Calculated properties

HSE06 gives CsInTe2 (C2/c, monoclinic) a calculated smallest direct gap of 2.31 eV and a calculated band gap in the presence of spin-orbit coupling of 2.03 eV. Experiment gives CsInTe2 (I4/mcm) a band gap of 2.16 eV.